Task: estimate the hybrid DFT (HSE06) result for BaSnTe2 (barium tin telluride) (P4/mmm).
Answer: calculated band gap 0.97 eV

Task: estimate the hybrid DFT (HSE06) result for LiRu3O8 (lithium ruthenium oxide) (P2_1/c).
Answer: calculated band gap 1.42 eV

Task: estimate the DFT (r2SCAN) result for ZnIn2Ga intermetallic (R3m).
Answer: unscreened plasma energy of free electrons 8.63 eV, least unscreened plasma energy over polarisations 8.06 eV, lowest plasmon 11.52 eV, plasmonic quality −ε1/ε2 at 633 nm 1.1, sunlight absorbed by an opaque piece 17 % and daylight through a 10 nm film 11 %

Task: estimate the hybrid DFT (HSE06) result for LiHgNpCl6 (lithium mercury neptunium chloride) (P312).
Answer: calculated band gap 1.76 eV

Task: estimate the r2SCAN+rVV10 result for Rb2LiInBr6 (rubidium lithium indium bromide) (Fm-3m).
Answer: mean electron mass 0.39 electron masses

Task: estimate the DFT (r2SCAN) result for La2ZnZrO6 (lanthanum zinc zirconium oxide) (R-3).
Answer: gap slope with pressure -16.1 meV/GPa, calculated gap slope with log volume 2.47 eV, calculated least direct gap slope with log volume 2.47 eV and hydrostatic bulk modulus 153 GPa

Task: estimate the r2SCAN+U+rVV10 result for TlMnGe2Br8 (P-1).
Answer: energy of formation -0.71 eV per atom

Q: What does DFT (r2SCAN) give for Hf2Pd2Au intermetallic (Cmcm)?
A: The unscreened plasma energy of free electrons is 3.49 eV, the lowest plasmon is 12.09 eV, the sunlight absorbed by an opaque piece is 51 %, the daylight through a 10 nm film is 39 %, the width of hyperbolic range is 0.00 eV and the mean interband ε2 from 800 to 2500 nm is 32.

Task: estimate the DFT (r2SCAN) result for CoCuZnGa intermetallic (P4mm).
Answer: mean Bader basin volume (Co) 12.2 Å³, mean Bader basin volume (Cu) 12.6 Å³, mean Bader basin volume (Zn) 11.9 Å³ and mean Bader basin volume (Ga) 12.4 Å³

Q: What does DFT (r2SCAN) give for La2Bi4O9 (lanthanum bismuth oxide) (C2)?
A: The elastic constant (C44) is 24.8 GPa, the elastic constant (C55) is 36.4 GPa, the elastic constant (C66) is 29.3 GPa, the elastic constant (C15) is -14.0 GPa, the elastic constant (C25) is -7.4 GPa and the elastic constant (C35) is -21.0 GPa.

Task: estimate the DFT (r2SCAN) result for EuO2 (europium oxide) (C2/m).
Answer: nearest neighbours (O–O) 1.47 Å and nearest neighbours (Eu–O) 2.30 Å

Q: What does DFT (r2SCAN) give for Ti4Pt2Zn5 intermetallic (P2/m)?
A: The mean Bader charge (Ti) is 1.20 e, the mean Bader charge (Pt) is -1.36 e and the mean Bader charge (Zn) is -0.42 e.

Task: estimate the r2SCAN+rVV10 result for C17H20ClN (P2_1).
Answer: volume 9.4 Å³ per atom

Q: What does DFT (r2SCAN) give for Mg3AuZn2 intermetallic (Cmmm)?
A: The nearest neighbours (Mg–Au) is 2.80 Å and the nearest neighbours (Mg–Zn) is 2.82 Å.

Q: What does DFT (r2SCAN) give for Gd5YN6 (gadolinium yttrium nitride) (C2/m)?
A: The plasma frequency is 0.93 eV, the rms Fermi velocity is 4.58 ×10⁵ m/s, the resistivity times mean free path is 294 ×10⁻¹⁶ Ω m², the lowest plasma frequency is 0.92 eV, the highest plasma frequency is 0.93 eV and the resistivity times mean free path along best axis is 290 ×10⁻¹⁶ Ω m².

Q: What does DFT (r2SCAN) give for YCu9Ag2 intermetallic (R-3m)?
A: The reflectance (450 nm) is 59 %, the reflectance (550 nm) is 61 %, the reflectance (633 nm) is 69 % and the reflectance (650 nm) is 71 %.